{"formula": "WNb₃S₈", "sg": "R3m, rhombohedral", "xc": "r2SCAN+rVV10", "shear modulus G [GPa]": 32.1, "modulus of elasticity [GPa]": 80.7, "transverse contraction ratio": 0.26, "theoretical density [g/cm3]": 5.17, "incompressibility K [GPa]": 40.3, "universal elastic anisotropy (AU)": 4.7}
{"formula": "Ag2Zn2TeO6", "sg": "C2/m", "xc": "r2SCAN meta-GGA", "shear modulus G [GPa]": 24.7, "modulus of elasticity [GPa]": 67.0, "transverse contraction ratio": 0.35, "theoretical density [g/cm3]": 6.18, "incompressibility K [GPa]": 63.4, "universal elastic anisotropy (AU)": 17}
{"formula": "CuGeAs₂", "sg": "I4̄2d, tetragonal", "xc": "r2SCAN meta-GGA", "shear modulus G [GPa]": 19.7, "modulus of elasticity [GPa]": 54.5, "transverse contraction ratio": 0.38, "theoretical density [g/cm3]": 5.59, "incompressibility K [GPa]": 76.3, "universal elastic anisotropy (AU)": 1.7}
{"formula": "ZnCu₂SiTe₂Se₂", "sg": "C2, monoclinic", "xc": "r2SCAN meta-GGA", "shear modulus G [GPa]": 29.4, "modulus of elasticity [GPa]": 76.4, "transverse contraction ratio": 0.30, "theoretical density [g/cm3]": 5.54, "incompressibility K [GPa]": 63.2, "universal elastic anisotropy (AU)": 0.76}
{"formula": "Sc5Rh2In4", "sg": "Pbam", "xc": "r2SCAN meta-GGA", "shear modulus G [GPa]": 48.4, "modulus of elasticity [GPa]": 123, "transverse contraction ratio": 0.27, "theoretical density [g/cm3]": 6.56, "incompressibility K [GPa]": 88.2, "universal elastic anisotropy (AU)": 0.21}
{"formula": "HfSc₂", "sg": "C2/m, monoclinic", "xc": "r2SCAN meta-GGA", "shear modulus G [GPa]": 46.3, "modulus of elasticity [GPa]": 114, "transverse contraction ratio": 0.23, "theoretical density [g/cm3]": 6.25, "incompressibility K [GPa]": 70.9, "universal elastic anisotropy (AU)": 0.02}
{"formula": "AuNb₄GeC₂", "sg": "P6̄m2, hexagonal", "xc": "r2SCAN meta-GGA", "shear modulus G [GPa]": 72.2, "modulus of elasticity [GPa]": 193, "transverse contraction ratio": 0.34, "theoretical density [g/cm3]": 9.39, "incompressibility K [GPa]": 197, "universal elastic anisotropy (AU)": 0.52}
{"formula": "AlCu₄", "sg": "P2₁3, cubic", "xc": "r2SCAN meta-GGA", "shear modulus G [GPa]": 55.4, "modulus of elasticity [GPa]": 147, "transverse contraction ratio": 0.33, "theoretical density [g/cm3]": 7.66, "incompressibility K [GPa]": 145, "universal elastic anisotropy (AU)": 0.31}
{"formula": "Ga₅Pd₅Ca₂", "sg": "Pmmm, orthorhombic", "xc": "r2SCAN meta-GGA", "shear modulus G [GPa]": 39.5, "modulus of elasticity [GPa]": 105, "transverse contraction ratio": 0.33, "theoretical density [g/cm3]": 7.49, "incompressibility K [GPa]": 102, "universal elastic anisotropy (AU)": 0.19}
{"formula": "GaTi4N3", "sg": "P63/mmc", "xc": "r2SCAN meta-GGA", "shear modulus G [GPa]": 158, "modulus of elasticity [GPa]": 382, "transverse contraction ratio": 0.21, "theoretical density [g/cm3]": 5.64, "incompressibility K [GPa]": 217, "universal elastic anisotropy (AU)": 0.02}
{"formula": "MoWSc", "sg": "Imma, orthorhombic", "xc": "r2SCAN meta-GGA", "shear modulus G [GPa]": 61.4, "modulus of elasticity [GPa]": 165, "transverse contraction ratio": 0.35, "theoretical density [g/cm3]": 9.85, "incompressibility K [GPa]": 179, "universal elastic anisotropy (AU)": 0.12}
{"formula": "AgSr₂N", "sg": "R3̄m, rhombohedral", "xc": "r2SCAN+rVV10", "shear modulus G [GPa]": 22.8, "modulus of elasticity [GPa]": 57.9, "transverse contraction ratio": 0.27, "theoretical density [g/cm3]": 5.04, "incompressibility K [GPa]": 41.9, "universal elastic anisotropy (AU)": 0.71}
{"formula": "Bi2MgMnO6", "sg": "P21/c", "xc": "r2SCAN+U", "shear modulus G [GPa]": 71.2, "modulus of elasticity [GPa]": 178, "transverse contraction ratio": 0.25, "theoretical density [g/cm3]": 8.44, "incompressibility K [GPa]": 104, "universal elastic anisotropy (AU)": 0.96}
{"formula": "Mg₃Ge₆P₈", "sg": "P4₃32, cubic", "xc": "r2SCAN meta-GGA", "shear modulus G [GPa]": 32.0, "modulus of elasticity [GPa]": 79.7, "transverse contraction ratio": 0.24, "theoretical density [g/cm3]": 3.32, "incompressibility K [GPa]": 51.8, "universal elastic anisotropy (AU)": 0.27}
{"formula": "Pb₄Ni₃La₄", "sg": "R3, rhombohedral", "xc": "r2SCAN meta-GGA", "shear modulus G [GPa]": 17.8, "modulus of elasticity [GPa]": 47.9, "transverse contraction ratio": 0.35, "theoretical density [g/cm3]": 8.89, "incompressibility K [GPa]": 53.0, "universal elastic anisotropy (AU)": 0.68}
{"formula": "C₆H₄ClCu₂N₅", "sg": "Cc, monoclinic", "xc": "r2SCAN+rVV10", "shear modulus G [GPa]": 19.6, "modulus of elasticity [GPa]": 50.4, "transverse contraction ratio": 0.29, "theoretical density [g/cm3]": 2.67, "incompressibility K [GPa]": 26.5, "universal elastic anisotropy (AU)": 7.0}
{"formula": "In₂ZnRh₂", "sg": "Immm, orthorhombic", "xc": "r2SCAN meta-GGA", "shear modulus G [GPa]": 53.9, "modulus of elasticity [GPa]": 143, "transverse contraction ratio": 0.33, "theoretical density [g/cm3]": 9.65, "incompressibility K [GPa]": 137, "universal elastic anisotropy (AU)": 0.36}
{"formula": "tetragonal lanthanum fluoride selenide", "xc": "r2SCAN meta-GGA", "shear modulus G [GPa]": 41.3, "modulus of elasticity [GPa]": 107, "transverse contraction ratio": 0.30, "theoretical density [g/cm3]": 6.35, "incompressibility K [GPa]": 87.7, "universal elastic anisotropy (AU)": 0.25}
{"formula": "AlOs", "sg": "Pm3̄m, cubic", "xc": "r2SCAN meta-GGA", "shear modulus G [GPa]": 133, "modulus of elasticity [GPa]": 340, "transverse contraction ratio": 0.28, "theoretical density [g/cm3]": 13.4, "incompressibility K [GPa]": 257, "universal elastic anisotropy (AU)": 0.33, "experiment": "density = 13.288 g/cm³ (X-ray)"}
{"formula": "Mn", "sg": "Cmcm", "xc": "r2SCAN meta-GGA", "shear modulus G [GPa]": 47.9, "modulus of elasticity [GPa]": 117, "transverse contraction ratio": 0.23, "theoretical density [g/cm3]": 6.21, "incompressibility K [GPa]": 70.4, "universal elastic anisotropy (AU)": 0.62, "experiment": "Mn (A12, I-43m): Poisson's ratio = 0.236; Mn (I-43m): Young's modulus = 195 GPa; Mn (complex cubic, I-43m): shear modulus = 82.6 GPa (polycrystal); Mn (α, I-43m): bulk modulus = 120 GPa; Mn (α, complex cubic, I-43m): density = 7.4 g/cm³"}
{"formula": "Al₄Ir₃Rh", "sg": "I4/mmm, tetragonal", "xc": "r2SCAN meta-GGA", "shear modulus G [GPa]": 117, "modulus of elasticity [GPa]": 302, "transverse contraction ratio": 0.29, "theoretical density [g/cm3]": 12.2, "incompressibility K [GPa]": 242, "universal elastic anisotropy (AU)": 0.19}
{"formula": "Ba3Au2Zn2P4", "sg": "P-3m1", "xc": "r2SCAN meta-GGA", "shear modulus G [GPa]": 36.3, "modulus of elasticity [GPa]": 91.6, "transverse contraction ratio": 0.26, "theoretical density [g/cm3]": 6.57, "incompressibility K [GPa]": 63.6, "universal elastic anisotropy (AU)": 0.06}
{"formula": "TiMnTe₄", "sg": "P3̄m1, trigonal", "xc": "r2SCAN+rVV10", "shear modulus G [GPa]": 15.4, "modulus of elasticity [GPa]": 39.5, "transverse contraction ratio": 0.28, "theoretical density [g/cm3]": 6.26, "incompressibility K [GPa]": 27.5, "universal elastic anisotropy (AU)": 2.3}
{"formula": "Al₂Pt₄La₃", "sg": "C2/m, monoclinic", "xc": "r2SCAN meta-GGA", "shear modulus G [GPa]": 15.8, "modulus of elasticity [GPa]": 44.8, "transverse contraction ratio": 0.42, "theoretical density [g/cm3]": 10.3, "incompressibility K [GPa]": 92.1, "universal elastic anisotropy (AU)": 3.0}